A (10$\bar{1}$4) slab of rhombohedral ZnMgTeSe (R3m, rhombohedral) was studied in r2SCAN+rVV10, where its specific surface energy equals 0.68 J m-2.

tetragonal In$_2$TiZr$_9$ (P4/mmm, tetragonal) was studied in linear response in PBEsol, where its electron-phonon coupling parameter λ$_{el}$-ph equals 0.70.

monoclinic GaSr$_2$GeN (P2$_1$/m, monoclinic) was studied in HSE06, where its calculated minimum direct band gap equals 1.17 eV.

Within HSE06, hexagonal NbKSe$_2$ (P6$_3$/mmc, hexagonal) is found to have a calculated minimum direct band gap of 1.43 eV.

Within r2SCAN+rVV10, the (110) surface of Nb2CuSi2 (Immm) is found to have a specific surface energy of 2.13 J m-2.

Within HSE06, monoclinic Sn$_2$K$_2$S$_5$ (C2/c, monoclinic) is found to have a calculated energy band gap of 2.40 eV. As measured, it has a band gap of 2.36 eV (monoclinic).

rhombohedral In$_2$ScS$_4$ (R$\bar{3}$m, rhombohedral) was studied in r2SCAN, where its electrical resistivity due to phonon scattering at 300 K in the direction of highest conductivity (r²SCAN plus any spin-orbit coupling correction) equals 252.91 μΩ cm.

Within r2SCAN, a (110) slab of tetragonal AlYCaO$_4$ (I4mm, tetragonal) is found to have a specific surface energy of 1.48 J m-2.

KYGe2O6 (C2/c) was studied in HSE06, where its volume per atom equals 14.5 Å3/atom.

Within r2SCAN+DMFT at 600 K with a fixed double counting, monoclinic Al$_5$FeMn$_4$ (C2/m, monoclinic) (double counting: fixed, bands: r2scan, kelvin: 600, wavelength: 5000) is found to have a band gap in the paramagnetic state (DMFT optics) of 0.0 eV, a reflectivity at 5000 nm (DMFT) of 83 %, an optical absorption coefficient α at λ = 5000 nm (DMFT) of 26.0 per μm, a ratio of DMFT to DFT optical spectral weight up to 0.5 eV of 40 %, a flat-surface solar absorptivity calculated by DMFT of 44.1 % and a visible light transmittance of a 10 nm metal film (DMFT) of 30 %.

hexagonal CsV$_3$O$_{12}$Se$_2$ (P6$_3$, hexagonal) was studied in r2SCAN+U, where its ΔH$_f$ equals -1.89 eV/atom.

A (331) slab of MgCu2-type Pt$_2$Ba was studied in r2SCAN, where its specific surface energy equals 0.95 J m-2.

Ba3W2O9 (C2/c) was studied in HSE06, where its calculated energy band gap equals 4.46 eV.

Within TASK, ScInS3 (Cmc21) is found to have a calculated TASK band gap indirectness (E$_{dir}$ − E$_g$) of 0.05 eV.

Within r2SCAN, tetragonal Bi$_8$Cu$_3$La$_4$ (P$\bar{4}$m2, tetragonal) is found to have an intermediate-to-maximum principal plasma frequency ratio of 1, a solar absorptivity of a planar surface of 45 %, a visible light transmittance of a film 200 nm thick of 0.00 %, a plasmonic FOM (−Re ε/Im ε) at 555 nm of 0.00, a reflectance (555 nm) of 46 % and a variation of reflectance R with polarisation at 555 nm of 3 points.

tetragonal AlZn$_2$CuTe$_4$ (I$\bar{4}$2m, tetragonal) was studied in r2SCANh, where its static k value equals 9.8.

Mg3NiO4 (Pm-3m) was studied in Boltzmann equation in r2SCAN+U (remark: without scattering by spins), where its κ$_L$,max/κ$_L$,min at 300 K from the r²SCAN+U phonon BTE equals 1.00, its smallest principal value of the lattice thermal conductivity tensor at 300 K from the Boltzmann transport equation with r²SCAN+U equals 38.07 W m⁻¹ K⁻¹, its r2SCAN+U BTE lattice thermal conductivity κ$_{lat}$ at 300 K, averaged over x, y and z equals 38.07 W m⁻¹ K⁻¹ and its r2SCAN+U direction-averaged lattice thermal conductivity κ$_L$ for 20 nm grains at 300 K equals 9.98 W m⁻¹ K⁻¹.

orthorhombic VBa$_3$O$_6$ (Cmc2$_1$, orthorhombic) was studied in r2SCAN, where its mass per unit volume equals 4.69 g/cm^3, its E$_{compound}$ − E$_{competing}$ phases equals 99 meV/atom and its E$_{coh}$ per atom equals 5.59 eV/atom.

chalcopyrite-type SnZnSb$_2$ was studied in r2SCAN+rVV10, where its net magnetization equals 0.00 Bohr magnetons per atom.

Within HSE06, monoclinic BiBO$_3$ (P2$_1$/c, monoclinic) is found to have a calculated minimum direct band gap of 4.41 eV, a mass per unit volume of 6.64 g/cm^3 and an E$_{compound}$ − E$_{competing}$ phases of -3 meV/atom.

Within r2SCAN, rhombohedral In$_4$C$_3$ (R$\bar{3}$m, rhombohedral) is found to have a ΔH$_f$ of 0.89 eV/atom.

Cu2GaBSe4 (I-4) was studied in HSE06, where its calculated minimum direct band gap equals 2.11 eV.

Within HSE06, with r2SCAN's spin-orbit correction, monoclinic Bi$_5$CsS$_8$ (C2/m, monoclinic) (wavelength: 450, thickness: 1500, diameter: 30, bias: 3, gap: HSE06, bands: hse06) is found to have a calculated absorber energy bandgap (E$_g$) in the photodiode of 1.13 eV.

Within r2SCAN, tetragonal Ti$_2$ZrScAs$_2$ (I4mm, tetragonal) is found to have a largest atom-resolved magnetic moment of 0.55 μ_B, a volume magnetization μ$_{0M}$ of 0.00 T, an absolute spin polarisation at the Fermi level of 0.00 % and an E(lowest non-FM order) − E(FM) of -26 meV per magnetic atom.

RbThF5 (C2/c) was studied in r2SCAN, where its volume per atom equals 17.7 Å3/atom.

triclinic Na$_4$GeO$_4$ (P$\bar{1}$, triclinic) was studied in r2SCAN, where its Debye average elastic wave velocity (v$_m$) equals 3.53 km s⁻¹, its maximum speed of sound in any direction equals 6.17 km s⁻¹, its lowest elastic wave velocity along any direction equals 2.62 km s⁻¹, its longitudinal acoustic impedance of the polycrystalline aggregate equals 18.0 MRayl and its Cahill–Watson–Pohl κ$_L$,min at T = 300 K equals 1.03 W m⁻¹ K⁻¹.

Within r2SCAN, trigonal CdMg$_2$O$_3$ (P$\bar{3}$m1, trigonal) is found to have a largest principal value of the r2SCAN BTE lattice thermal conductivity tensor at 300 K of 11.63 W m⁻¹ K⁻¹.

monoclinic SnCdCu$_2$Te$_2$Se$_2$ (C2, monoclinic) was studied in HSE06, where its calculated minimum direct band gap equals 0.73 eV, its mass per unit volume equals 5.80 g/cm^3 and its E$_{compound}$ − E$_{competing}$ phases equals 10 meV/atom.

Within r2SCAN+rVV10, CrB-type YSi (Cmcm) is found to have a ΔH$_f$ of -0.93 eV/atom. In experiments on YSi (Cmcm), the formation enthalpy is -135 kJ/mol (298 K).

Within r2SCAN, orthorhombic AuCa$_2$N (Cmcm, orthorhombic) is found to have a bulk modulus B of 65 GPa.

Within r2SCAN, Tl3Ga5Te8 (P422) is found to have a ΔH$_f$ of -0.40 eV/atom.

Within a fit to the RPA's screening (on r2SCAN's bands), tetragonal Bi$_2$Ca$_4$O (I4/mmm, tetragonal) is found to have a range-separation parameter μ of 1.18 Å⁻¹.